crystal; space group; system; functional; result; lab value
Ta2O5; Cmmm, #65; +1% [010] uniaxial strain; DFT (LDA); lowest optical phonon frequency at Γ (imaginary shown as negative) 26.55 cm⁻¹; -
Mn3ZnTe4; P-43m, #215; -; PET-OMat-S (machine-learned potential); lowest optical phonon frequency at Γ (imaginary shown as negative) 49.87 cm⁻¹; -
hexagonal diamond Si; -; -0.5% [1-100] uniaxial strain; DFT (LDA); lowest optical phonon frequency at Γ (imaginary shown as negative) 99.11 cm⁻¹; -
BaSnO2; R3m, #160; -; SevenNet-0 (machine-learned potential); lowest optical phonon frequency at Γ (imaginary shown as negative) 72.85 cm⁻¹; -
SnSi3O8; Immm, #71; -1.5% isotropic strain within the (010) plane; DFT-PBEsol; "lowest optical phonon frequency at Γ (imaginary shown as negative) 164.8 cm⁻¹; relative permittivity εr (electronic contribution, averaged over directions) 3.664; n_avg (long-wavelength limit, mean over directions) 1.914"; -
SrSe; Fm-3m, #225; shear strain of +3.6% between the [001] and [110] directions; DFT (LDA); "lowest optical phonon frequency at Γ (imaginary shown as negative) 141.3 cm⁻¹; relative permittivity εr (electronic contribution, averaged over directions) 5.573; n_avg (long-wavelength limit, mean over directions) 2.361"; "unstrained SrSe (Fm-3m): refractive index 2.19 (at 656 nm); unstrained SrSe (rock-salt, Fm-3m): electronic permittivity 4.9"
rock-salt NaBr; Fm-3m; +3% uniaxial strain along [001]; DFT-PBE; "lowest optical phonon frequency at Γ (imaginary shown as negative) 88.70 cm⁻¹; relative permittivity εr (electronic contribution, averaged over directions) 2.813; n_avg (long-wavelength limit, mean over directions) 1.677; birefringence (ne − no) 0.003"; "unstrained NaBr (Fm-3m): refractive index 1.641 (at 589 nm, 298 K); unstrained NaBr (NaCl structure, Fm-3m): electronic permittivity 2.62 (square of refractive index)"
Pb2SeTe; P4/mmm, #123; -; DFT-r2SCAN; lowest optical phonon frequency at Γ (imaginary shown as negative) -48.94 cm⁻¹; -
2H-SiGe; -; -; DFT-PBEsol; lowest optical phonon frequency at Γ (imaginary shown as negative) 66.98 cm⁻¹; -
CaPdOS; Pmmm, #47; -; MACE-MPA-0 (machine-learned potential); lowest optical phonon frequency at Γ (imaginary shown as negative) -183.1 cm⁻¹; -
GeCr2SiTe6; R3, #146; -; rVV10; lowest optical phonon frequency at Γ (imaginary shown as negative) 73.04 cm⁻¹; -
hexagonal HfB2; -; +1.6% isotropic strain within the (0001) plane; DFT (LDA); lowest optical phonon frequency at Γ (imaginary shown as negative) 454.5 cm⁻¹; -